Relaxed structures from a DFT study of S on Se's site in free-standing monolayer MoSSe (Janus 2H)

They can include metastable forms and reference structures, such as a clean host or a free molecule. Learned potentials proposed many of the starting structures, and made any amorphous part.

A slab (Mo36S37Se35, charge -1, net moment 1 μB), relaxed in HSE06:
108
Lattice="19.289 0 0 -9.6445 16.7047 0 0 0 19" pbc="T T F"
Se 3.19 1.857 7.892
Se 6.421 1.856 7.874
Se 9.645 1.856 7.868
Se 12.868 1.856 7.873
Se 16.1 1.857 7.89
Se -1.595 4.618 7.891
Se 1.596 4.617 7.891
Se 4.815 4.636 7.876
Se 8.035 4.639 7.869
Se 11.255 4.639 7.868
Se 14.475 4.636 7.875
Se -3.211 7.417 7.873
Se 0 7.415 7.878
Se 3.211 7.416 7.874
Se 6.428 7.422 7.869
Se 9.645 7.424 7.867
Se 12.861 7.422 7.868
Se -4.822 10.209 7.869
Se -1.607 10.205 7.87
Se 1.608 10.205 7.87
Se 4.823 10.208 7.869
Se 8.038 10.21 7.868
Se 11.252 10.211 7.868
Se -6.434 12.999 7.873
Se -3.217 12.994 7.87
Se 0 12.993 7.868
Se 3.218 12.994 7.869
Se 6.435 12.999 7.873
Se 9.645 13.001 7.875
Se -8.049 15.797 7.892
Se -4.83 15.782 7.878
Se -1.61 15.778 7.87
Se 1.611 15.778 7.869
Se 4.832 15.782 7.877
Se 8.052 15.797 7.891
S 0 1.857 8.068
Mo 9.645 0 9.549
Mo 8.036 2.783 9.548
Mo 11.254 2.783 9.548
Mo 6.429 5.567 9.55
Mo 9.645 5.568 9.548
Mo 12.861 5.567 9.549
Mo 8.038 8.352 9.546
Mo 11.252 8.352 9.546
Mo -6.43 11.138 9.548
Mo -3.215 11.136 9.548
Mo 0 11.136 9.55
Mo 3.215 11.136 9.548
Mo 6.431 11.138 9.548
Mo -1.607 13.92 9.548
Mo 1.608 13.921 9.548
Mo 0.001 0.023 9.587
Mo 3.214 0.001 9.568
Mo 6.429 0 9.552
Mo 12.861 0 9.552
Mo 16.077 0.001 9.567
Mo -1.587 2.772 9.586
Mo 1.588 2.772 9.586
Mo 4.817 2.783 9.56
Mo 14.473 2.783 9.559
Mo -3.211 5.564 9.558
Mo 0 5.566 9.57
Mo 3.211 5.563 9.558
Mo -4.821 8.351 9.55
Mo -1.607 8.351 9.552
Mo 1.608 8.351 9.552
Mo 4.822 8.351 9.55
Mo 9.645 11.138 9.551
Mo -8.039 13.925 9.557
Mo -4.823 13.921 9.554
Mo 4.824 13.921 9.553
Mo 8.04 13.925 9.557
S 0 1.857 11.133
S 3.218 1.853 11.083
S 6.433 1.855 11.065
S 9.645 1.857 11.061
S 12.857 1.855 11.064
S 16.072 1.854 11.083
S -1.609 4.643 11.083
S 1.61 4.643 11.083
S 4.824 4.642 11.068
S 8.037 4.639 11.061
S 11.253 4.639 11.061
S 14.466 4.642 11.067
S -3.214 7.424 11.065
S 0 7.432 11.07
S 3.215 7.424 11.065
S 6.432 7.424 11.061
S 9.645 7.426 11.06
S 12.858 7.424 11.061
S -4.822 10.21 11.061
S -1.609 10.209 11.062
S 1.61 10.209 11.062
S 4.823 10.21 11.061
S 8.036 10.207 11.061
S 11.254 10.207 11.061
S -6.43 12.99 11.065
S -3.212 12.991 11.062
S 0.001 12.994 11.061
S 3.213 12.991 11.062
S 6.432 12.991 11.065
S 9.645 12.992 11.068
S -8.032 15.773 11.082
S -4.817 15.775 11.071
S -1.607 15.775 11.062
S 1.608 15.775 11.062
S 4.818 15.775 11.07
S 8.034 15.773 11.082
